With PBEsol on rescaled r2SCAN geometries, we obtain for the O interstitial in W in No. 223 (P_H2O = P_H2 = 1 bar, solid solution only, compounds not considered) (remark: the same calculation in r2SCAN missed its lab check on heats of solution) a log10 of the solubility in O atoms per host atom (100 °C) of -27.7, a log10 of the solubility in O atoms per host atom (400 °C) of -16.4 and a log10 of the solubility in O atoms per host atom (800 °C) of -11.1.